Simulation summary

r²SCAN run on amorphous In-Ga-Zn oxide (In:Ga:Zn = 2:1:1), O atom (bonded to 2 In, 1 Ga and 1 Zn; 2.59 Å from the defect) at an O vacancy holding two H (charge 0; as two H on metals; the missing O was bonded to 2 In and 2 Zn; nearest metals Zn at 2.0 Å, In at 2.1 Å, In at 2.2 Å, Zn at 2.5 Å and Zn at 3.4 Å) (remark: such values missed their lab check; a learned potential made the glass) finished: ¹⁷O quadrupole coupling C_Q (eQV_zz/h) = -2.86 MHz, EFG asymmetry parameter η = 0.86
LAK on r²SCAN geometries run on non-crystalline InGaZnO₄ formed by cooling at 3 kelvin per picosecond, O atom (bonded to 4 In and 1 Zn; 2.58 Å from the defect) at an O vacancy (charge 0; the missing O was bonded to 2 In and 1 Ga; nearest metals Ga at 1.5 Å, In at 1.8 Å, In at 2.4 Å, Zn at 3.2 Å and Zn at 3.2 Å) (remark: such values missed their lab check; a learned potential made the glass) finished: ¹⁷O quadrupole coupling C_Q (eQV_zz/h) = -1.06 MHz
LAK on r²SCAN geometries run on amorphous oxide of In and Zn in the atomic ratio 5:1, O atom (bonded to 4 In; 3.30 Å from the defect) at interstitial H (charge -1; as a hydroxyl; nearest metals In at 2.7 Å, In at 2.8 Å, In at 2.8 Å, In at 2.8 Å and In at 2.9 Å) (remark: such values missed their lab check; a learned potential made the glass; metals trap two of the electrons, and in HSE06 such forms are almost never as stable as charge +1; includes a lasting rearrangement of the glass) finished: ¹⁷O quadrupole coupling C_Q (eQV_zz/h) = 2.72 MHz
r²SCAN run on amorphous oxide of In and Ga in the atomic ratio 3:1, O atom (bonded to 1 In and 2 Ga; 3.22 Å from the defect) at an O vacancy holding one H (charge -1; as H on metal; the missing O was bonded to 3 In and 1 Ga; nearest metals Ga at 1.6 Å, In at 2.3 Å, In at 2.6 Å, In at 3.0 Å and In at 3.6 Å) (remark: such values missed their lab check; a learned potential made the glass; it may ionize in a larger cell; metals trap two of the electrons, and in HSE06 such forms are almost never as stable as charge +1) finished: ¹⁷O quadrupole coupling C_Q (eQV_zz/h) = 5.81 MHz, EFG asymmetry parameter η = 0.29